tungsten disilicide (WSi$_2$) [#139], free-standing 0.44 nm diameter [001] nanowire, 9 atoms per repeat, as W3Si6 by r²SCAN (remark: partly reconstructed from the ideal cut; magnetic here, unlike the bulk, perhaps spuriously; another spin state competes) => g(E$_F$), electronic density of states per atom at the Fermi level 0.225 states/(eV atom)
reduced-density amorphous InGaZnO$_4$ (ρ = 4.75 g cm⁻³), O atom (bonded to 1 Ga and 2 Zn; 3.75 Å from the defect) at an O vacancy holding two H (charge +2; as one H on metal and a hydroxyl; the missing O was bonded to 1 Ga and 2 Zn; nearest metals Ga at 1.8 Å, Zn at 2.5 Å, Zn at 2.8 Å, In at 3.1 Å and Ga at 3.7 Å) by HSE06 on r²SCAN geometries (remark: such values missed their lab check; a learned potential made the glass) => ¹⁷O NMR quadrupolar coupling parameter C_Q 4.60 MHz
a-InGaZnO (In:Ga:Zn = 1:4:1) with one O atom replaced by F, at an O site originally bonded to Ga at 1.81 Å, Ga at 1.87 Å, Zn at 1.94 Å, Fermi level at the conduction band minimum, against ½F2 and ½O2 by HSE06 (relaxed in HSE06) (remark: a learned potential made the glass; not checked against measurements; one site in one model) => E^f (q = +1) -0.09 eV, E^f (q = -1) 0.89 eV
cubic boron arsenide, As vacancy, in its lowest form at each charge by HSE (remark: the same atoms are lower as another defect; the spin is unsure; not checked against measurements) => (0/-) charge transition level above the VBM 1.11 eV, shift per unit pressure of the (0/-1) defect level measured from the valence band edge, E$_T$ − E$_V$ -1 meV/GPa, pressure coefficient of E$_C$ − ε(0/-1) -6 meV/GPa
elementary step CH$_2$CNCH$_2$* + * → CH$_2$CN* + CH$_2$* on Cu(111) by RPBE//rev-vdW-DF2 (remark: not checked against measurements) => reaction energy E$_{rxn}$, non-interacting separate adsorbates 0.66 eV
Pt(111) with 0.9 F/nm² on the terrace, etch step *PtF + *F → PtF2(g) (the Pt is an adatom, and takes F from the terrace), 1.07 nm² cell by r²SCAN+rVV10 (remark: its electronic state is in doubt; the open-shell product is less sure) => zero-point energy correction to the reaction energy, products separated 0.00 eV
gas-phase dissociative ionization e⁻ + iBu → C3H6 + CH3⁺ + 2 e⁻, parent molecule: isobutyl radical by ωB97M-V//ωB97X-D3(BJ) (remark: not checked against measurements) => 0 K thermochemical threshold energy 10.66 eV
monoclinic ZrO2 [P21/c], interstitial Cu by HSE (remark: a further charge may be stable; a lower state may be missing; this method missed its lab check) => highest thermodynamically stable charge state 3 e, lowest stable net charge -1 e
SiHBr$_3$ on Si-terminated HfSi(210) (b < c < a setting) by optB88-vdW//rev-vdW-DF2 (remark: the same calculation in rev-vdW-DF2 missed its lab check; some starts fell apart, so it may be short-lived) => chemisorption or physisorption energy (negative if bound) -2.04 eV, ΔE$_{form}$ with HBr, SiH$_4$ and H$_2$ gases as the energy reference -4.40 eV
the gas-phase reaction CH3C(CH3)C(CH3)CH3 → CH3C(CH3)CCH3 + CH3 by a collision-limit estimate on ωB97M-V//PBE0-D3(BJ) with Lindemann falloff (remark: not checked against measurements) => log₁₀ k$_{ub}$ (s⁻¹), upper bound at T = 300 °C and p(N$_2$) = 100 Pa -17.4
bare Ir(111) following chlorine adsorption, 7.9 × 10¹⁴ cm⁻² Cl added, reaction Cl(g) → Cl(surface), 0.76 nm² cell by rev-vdW-DF2//r²SCAN+rVV10 (remark: r2SCAN+rVV10 missed its lab check) => average reaction energy from zero to this coverage -3.04 eV
hydroxylated monoclinic HfO2(-111), with 2.3 terminal OH and 2.3 bridging OH per nm², surface O atom (bonded to 3 Hf, and to Hf of the adsorbate; 1.2 Å below the adsorbate-free surface's top heavy atom) beside the adsorbed product of the step O-Hf(C5H5)(NMe2)2* + O3 → O-Hf(NMe2)2(C5H5O3)* (earlier: HfCp(NMe2)3 binds at O-H and loses NMe2 as HNMe2), coverage 0.76 per nm² by r²SCAN on r²SCAN+rVV10 geometries (remark: the product may have lower forms) => atoms-in-molecules (AIM) charge on O in the ground state -1.36 e, final-state Bader charge of O, including the core-hole charge -0.83 e
Al(C$_2$H$_5$)$_2$* + Ta(CH$_3$)$_3$Cl$_2$* → Al(C$_2$H$_5$)$_2$Cl* + Ta(CH$_3$)$_3$Cl* step on the (110) surface of Al$_3$Ta with Al termination by harmonic transition-state theory on optB88-vdW//rev-vdW-DF2 (remark: the same calculation in rev-vdW-DF2 missed its lab check on barriers; an adsorbed state has a lower form, perhaps behind a barrier; a lower minimum lies just before the saddle) => common logarithm of the rate constant of the forward reaction in s⁻¹ per site, at 200 °C and unit coverages 13.0, common logarithm of the rate constant of the forward reaction in s⁻¹ per site, at 300 °C and unit coverages 13.1, common logarithm of the rate constant of the forward reaction in s⁻¹ per site, at 400 °C and unit coverages 13.1
clean (0001) surface of cobalt, C atom (in CH3In; bonded to 3 H and In) of reacted InMe3 (split into CH3In (on Co) and 2 × CH3 (on Co)), coverage 1.19 per nm² by r²SCAN on r²SCAN+rVV10 geometries (remark: other products may be lower; the hole is probably overscreened in this small cell; a charge-transfer final state, so the main line may lie higher) => final-state Bader charge of C, including the core-hole charge -1.19 e, core-hole-induced increase in the adsorbate's Bader electron count (overestimates CT) 0.93
AlMe2Cl adsorbed on GaN(10-10), with one F on each top Ga and one H on each top N, coverage 1.01 per nm², intact by ωB97M-V//r²SCAN+rVV10 (remark: not checked against measurements; counts from the monomer, though the vapour can be largely dimers; at best metastable, as a reacted form is lower in r2SCAN+rVV10) => E$_{slab}$+ads − E$_{slab}$ − E$_{ads}$,free -1.42 eV
zinc blende GaN with Er on 16.7% of the cation sites, stress-free, one quasi-random Ga40Er8N48 cell by r²SCAN (remark: not checked against measurements) => a lattice parameter 4.616 angstrom
a-InGaZnO (In:Ga:Zn = 2:1:1), O atom (neighbours Ga at 1.84 Å (which has 3 O), In at 2.21 Å (6 O), In at 2.23 Å (5 O); 2.9 Å from the defect) at an O vacancy (charge +1; the missing O was bonded to 1 In, 1 Ga and 1 Zn; nearest metals Ga at 1.6 Å, In at 2.3 Å, Zn at 2.6 Å, Ga at 3.4 Å and Zn at 3.5 Å) by LAK on r²SCAN geometries (remark: not checked against measurements; a learned potential made the glass; this form is never the stable one in HSE06) => isotropic hyperfine interaction constant of the ¹⁷O nucleus -38.2 MHz, ¹⁷O hyperfine principal value (smallest in magnitude) -26.7 MHz, ¹⁷O hyperfine principal value (intermediate in magnitude) -27.2 MHz, ¹⁷O HFC tensor principal value of greatest magnitude -60.7 MHz
dissociation of adsorbed H$_2$ into 2 H adatoms on Ru(0001) with CH$_2$CHCHCH$_2$ preadsorbed at 2.0 nm⁻², 1.02 nm² cell by harmonic transition-state theory on rev-vdW-DF2 (remark: this method missed its lab check on clean surfaces' barriers) => log10(k$_{rev}$/s⁻¹) at 300 °C, per site at unit coverages 7.5, log10 of the reactive sticking coefficient at 300 °C, neglecting site blocking by the layer 0.0
indium arsenide (InAs) [#216], As on In's site at the antiphase boundary on (110), after sliding sideways from the ideal structure, charge 0 by HSE06 on r²SCAN geometries (remark: not checked against measurements) => E$_{seg}$ at the site nearest the fault plane, negative for binding -0.449 eV
gaseous CH3NCHC(CH2)OH, 10 Pa in 100 Pa of N2 by unimolecular rate theory on ωB97M(2)//PBE0-D3(BJ) (remark: the same calculation in ωB97M-V missed its lab check on main-group rates; faster routes may be missing) => log10 of an upper bound on the total one-step unimolecular decomposition rate in s⁻¹ at 100 °C -28.7, log10 of an upper bound on the total one-step unimolecular decomposition rate in s⁻¹ at 200 °C -18.6, log10 of an upper bound on the total one-step unimolecular decomposition rate in s⁻¹ at 300 °C -12.0, log10 of an upper bound on the total one-step unimolecular decomposition rate in s⁻¹ at 400 °C -7.4, conservative (lower-bound) decomposition temperature, total one-step unimolecular rate of 0.01 s⁻¹ 570 °C
2H-molybdenum diselenide, As-on-Mo substitution, with the pure elements as reservoirs by rev-vdW-DF2 with HSE06 band edges (remark: not checked against measurements) => formation energy for E$_F$ in the middle of the band gap 4.29 eV, energetically most favorable charge state, Fermi level halfway between VBM and CBM -1 e
the gas-phase ion-pair formation e⁻ + SnFBr → SnF⁺ + Br⁻ + e⁻ by PBE0-D3(BJ)//ωB97X-D3(BJ) (remark: not checked against measurements) => 0 K thermochemical threshold energy 7.52 eV
reaction Nb(N(CH3)2)5(g) + 19/2 SiH2Cl2(g) → NbSi2(s) + 4 SiHCl3(g) + 7/2 SiCl2(g) + 5 HCN(g) + 10 H2(g) + 5 CH4(g) by optB88-vdW//rev-vdW-DF2 (remark: this method missed its lab check, putting depositions too far uphill) => E$_{elec}$(products) − E$_{elec}$(reactants) 10.12 eV, Δ$_r$G at 200 °C, p$_i$ = 1 bar for every gas -2.59 eV, Δ$_r$G at 300 °C, p$_i$ = 1 bar for every gas -4.87 eV, Δ$_r$G at 400 °C, p$_i$ = 1 bar for every gas -7.16 eV
Co single atom + 2 V_S (adjacent, both top layer) in free-standing 1H-WS$_2$ monolayer, where it lands from below by r²SCAN+rVV10 => Bader partial charge of cobalt 0.62 e, Hirshfeld spin moment of Co 1.64 μB, total magnetic moment 1 μB, shortest Co-S distance 2.15 angstrom, shortest Co-W distance 2.59 angstrom
reaction MoH2Cp2(g) + 2/3 Si3H8(g) → MoSi2(s) + CpH(g) + 5/2 C2H2(g) + 19/6 H2(g) by CCSD(T) with measured sublimation enthalpies and rev-vdW-DF2's formation energy of the solid => 298 K reaction enthalpy 2.34 eV
splitting of CHCHCHCHC* into CHCHCHC* and CH* on the C54-TiSi$_2$(111) surface with silicon as the outermost layer by harmonic transition-state theory on rev-vdW-DF2 (remark: this method missed its lab check on barriers; the surface itself rearranges) => log10(k$_1$/s⁻¹), forward step, T = 200 °C 0.7, log10(k$_1$/s⁻¹), forward step, T = 300 °C 2.8, log10(k$_1$/s⁻¹), forward step, T = 400 °C 4.3, log10(k$_{rev}$/s⁻¹) at 300 °C, per site at unit coverages 3.7
interstitial Na atom in amorphous hydrogenated silicon carbonitride, a-SiCN:H, containing 39 at.% H, mean over cells' lowest sites by DD-PBE0 on r²SCAN geometries (remark: not checked against measurements; the glass is a bond-switching model; charge or spin leaves the guest in some cells) => (+/0) charge transition level above the VBM 4.12 eV
gaseous ethanol (EtOH), C atom (bonded to 2 H, O and C), isolated molecule by r²SCAN ΔSCF on r²SCAN+rVV10 geometries => C 1s XPS binding energy on the vacuum scale with single-line experimental calibration 292.34 eV, carbon 1s core-electron binding energy shift (ΔCEBE) from C bonded to 4 H in gaseous CH$_4$ 1.50 eV, initial-state contribution to the carbon 1s chemical shift from carbon with 4 bonded hydrogen neighbours in CH$_4$ vapour 1.84 eV, C 1s final-state shift (screening part only) vs. C bonded to 4 H in CH$_4$(g) -0.34 eV
silicon carbide (SiC) [#186], Frank partial of vacancy type, 4H polytype, Burgers vector 1/4[0001], line along ⟨11-20⟩, fault plane (0001), lowest core structure found, dipole array with cores 16 Å apart by r²SCAN (remark: not checked against measurements) => length of the shortest silicon-carbon bond at the Si core 1.82 angstrom, length of the most extended silicon–carbon bond at the silicon core 2.07 angstrom, length of the shortest silicon-silicon bond at the Si core 2.26 angstrom, max. Si-Si bond length, Si core 2.51 angstrom
OH⁻ attack with Si–N bond breaking at the SiF$_2$-NH site of a SiF$_2$NH(SiH$_2$NH)$_2$ ring cluster representing silicon nitride in aqueous medium, 3 further explicit waters, etchant at 1 mol/L, an alternative to the lowest path found, associative path by ωB97M-V/SMD//B3LYP-D4 (remark: this method missed its lab check; ωB97M-V's Si-N barriers are far below those from measured etch rates) => effective activation Gibbs energy at 25 °C (maximum rise above the lowest preceding minimum, reactants included) 53.5 kJ/mol
a-InGaZnO (In:Ga:Zn = 2:1:2), Zn atom (bonded to 4 O; 3.72 Å from the defect) at interstitial H (charge -1; as H on metal; nearest metals Zn at 1.6 Å, Ga at 1.8 Å, In at 3.0 Å, Zn at 3.5 Å and In at 3.5 Å) by HSE06 on r²SCAN geometries (remark: such values missed their lab check; a learned potential made the glass; usually not the lowest form at this charge; includes a lasting rearrangement of the glass) => ⁶⁷Zn quadrupolar coupling constant C_Q 13.4 MHz
hydrolytic Si–F scission in Si(OH)$_3$-F by H$_3$O⁺ under acidic aqueous conditions, 3 further explicit waters, etchant at 1 mol/L, associative path by ωB97M-V/C-PCM//B3LYP-D4 (remark: this method missed its lab check; the change with temperature is unreliable; probably too high, as the hydronium must stay beside the bond) => base-10 logarithm of the per-bond Eyring rate in s⁻¹ at 80 °C and an etchant concentration of 1 mol L⁻¹ -4.1, base-10 logarithm of the per-bond Eyring rate in s⁻¹ at 160 °C and an etchant concentration of 1 mol L⁻¹ -2.8